Computed values

r²SCAN predicts that an Ag atom occupying an In lattice site (11-fold site) in In5 Pt1 Zr1 [P4/mmm, tetragonal] (1-in-20 replacement) has a substitution energy of -0.32 eV.

mBEEF predicts that a (110)-oriented film of Cs2 H6 Na1 Sc1 (~9 Å thick) has an electron affinity (EA) of 2.13 eV.

r2SCAN+D3(BJ) predicts that a Ba atom occupying a K lattice site in ordered Cs0.5K0.5O [C2/c, monoclinic] (1-in-8 replacement) has a substitution energy of -0.20 eV.

r2SCAN+D3(BJ) predicts that Ti substituting for Sb in tetradymite-type Sb2SeTe2 [R-3m] (1 in 14) (remark: doubtful) has a substitution energy of -1.80 eV.

PBE0 predicts that a Hf atom occupying a vanadium lattice site in Cu1 Mn1 O4 V1 [Cmcm, orthorhombic] (1-in-4 replacement) (remark: not the ground state) has a calculated largest energy gap near the Fermi level of 1.556 eV, a calculated ε(lowest unoccupied) − ε(highest occupied) of 1.001 eV, a net spin magnetization integrated over the cell of 19 μB and a max. atomic spin moment ms of 4.527 μB.

vdW-DF3-opt2 gives Hf2 In1 Te4 [P2/m, monoclinic] a density of states within about 0.4 eV of the Fermi energy of 0.454 states/eV per atom.

PBEsol predicts that Pt substituting for As in Cu3AsS4 [I-42m] (1 in 4) has a density of states within about 0.4 eV of the Fermi energy of 0.350 states/eV per atom.

sX-LDA gives Cs1 H1 Se1 [R3m, rhombohedral] a calculated lowest direct band-gap energy E_dir of 3.134 eV and a mh* (harmonic average over directions) of 0.873 mₑ.

HSE06 gives a Lu atom occupying a Mo lattice site in alpha-MoB2 (with 12.5% lutetium) a density of states within about 0.4 eV of the Fermi energy of 0.342 states/eV per atom.

r²SCAN gives the (100) surface plane of Fe2 Ge2 Yb1 [I4/mmm, tetragonal] (t_film = 3.9 Å) (remark: 4f moments left out) a net magnetization of 0.84 Bohr magnetons per atom.

PBEsol+DMFT gives a Ru atom occupying a Hf lattice site in Hf1 Se3 [P2_1/m, monoclinic] (1-in-8 replacement) a largest persistent d-electron local moment in the paramagnet of 0.023 μB and a max. instantaneous d moment of 1.395 μB.

r2SCAN+D3(BJ)+SOC gives an atomically thin sheet of Cd1 Cl1 I1 [P2_1/m, monoclinic] (2 ML) a calculated E_gap of 3.07 eV.

r2SCAN+SOC predicts that the (100) surface plane of Cd1 Cs1 Li1 Te2 [I-4m2, tetragonal] (t_film = 6.9 Å) (remark: doubtful: it includes the strain energy of another functional's geometry) has a surface energy of 0.42 J m⁻².

PBEsol predicts that the (010) surface plane of Ni1 Pd1 Te1 [Pnma, orthorhombic] (t_film = 5.6 Å) has a calculated E_gap of 0.00 eV.

HSE12s gives a neutral vacant Si site (site 9 of 9) in ordered Sn0.25Si0.75 [Pm, monoclinic] (24 atoms per supercell) a density of states within about 0.4 eV of the Fermi energy of 0.139 states/eV per atom.

PBEsol gives a neutral Sc vacancy in ScCrS3 [R-3] (30-atom cell, from the pure elements) a formation energy of 5.81 eV.